DFT results

clean Pt(111) surface, recoil ejection of Pt from the surface, kick at 25° to the outward normal, random open azimuth, to the outermost Pt (tied to the surface by 9 Pt-Pt bonds), 0.80 nm² in-plane cell, 0 K by r²SCAN → pre-kick average length of its Pt-Pt surface bonds 2.78 Å, pre-recoil Bader charge QB of the Pt that receives the kick -0.05 e, mean Bader charge on the bonded Pt neighbors before the kick -0.02 e